Computed values

monoclinic C8H4Cu3N7 (space group C2/c, No. 15) | r2SCAN+rVV10 | electron density-of-states effective mass 15 m0 | conduction band effective density of states N_c at 300 K 1.4e+21 cm^-3 | energy of the next conduction band above the lowest one 0.00 eV | hole effective mass 6.4 m0 | hole density-of-states effective mass 11 m0 | effective DOS N_v (T = 300 K) 8.7e+20 cm^-3
rhombohedral Fr2TlVF6 (space group R-3m, No. 166) | r2SCAN+U | electron density-of-states effective mass 16 m0 | conduction band effective density of states N_c at 300 K 1.6e+21 cm^-3 | CB1–CB2 separation within the CBM spin channel 1.48 eV | spin splitting between the conduction band edges 1.19 eV | hole density-of-states effective mass 28 m0 | effective DOS N_v (T = 300 K) 3.8e+21 cm^-3
tetragonal Na2MnGe2Se6 (space group I4/mcm, No. 140) | r2SCAN+rVV10 | electron density-of-states effective mass 0.71 m0 | conduction band effective density of states N_c at 300 K 1.5e+19 cm^-3 | CB1–CB2 separation within the CBM spin channel 0.00 eV | hole effective mass 1.8 m0 | hole density-of-states effective mass 4.5 m0 | effective DOS N_v (T = 300 K) 2.4e+20 cm^-3
KTmSnCl6 (space group P312) | r2SCAN+rVV10 | electron density-of-states effective mass 2.4 m0 | conduction band effective density of states N_c at 300 K 9.3e+19 cm^-3 | energy of the next conduction band above the lowest one 0.40 eV | hole effective mass 5.7 m0 | hole density-of-states effective mass 7.2 m0 | effective DOS N_v (T = 300 K) 4.9e+20 cm^-3
Ba3Al2(PO4)4 (space group P-1) | r²SCAN | electron density-of-states effective mass 0.53 m0 | conduction band effective density of states N_c at 300 K 9.7e+18 cm^-3 | energy of the next conduction band above the lowest one 0.79 eV | hole effective mass 25 m0 | hole density-of-states effective mass 14 m0 | effective DOS N_v (T = 300 K) 1.3e+21 cm^-3
tetragonal ThNAt (space group P4/nmm, No. 129) | r2SCAN+rVV10 | electron density-of-states effective mass 1.3 m0 | conduction band effective density of states N_c at 300 K 3.5e+19 cm^-3 | energy of the next conduction band above the lowest one 0.37 eV | hole effective mass 0.75 m0 | hole density-of-states effective mass 1.5 m0 | effective DOS N_v (T = 300 K) 4.5e+19 cm^-3
monoclinic Na2PuSnCl8 (space group P2/m, No. 10) | r2SCAN+rVV10 | electron density-of-states effective mass 7.2 m0 | conduction band effective density of states N_c at 300 K 4.8e+20 cm^-3 | CB1–CB2 separation within the CBM spin channel 0.03 eV | hole effective mass 1.5 m0 | hole density-of-states effective mass 5.4 m0 | effective DOS N_v (T = 300 K) 3.2e+20 cm^-3
rhombohedral perovskite HgTiO3 (space group R-3c, No. 167) | r²SCAN | electron density-of-states effective mass 0.50 m0 | conduction band effective density of states N_c at 300 K 8.9e+18 cm^-3 | energy of the next conduction band above the lowest one 0.44 eV | hole effective mass 2.8 m0 | hole density-of-states effective mass 5.0 m0 | effective DOS N_v (T = 300 K) 2.8e+20 cm^-3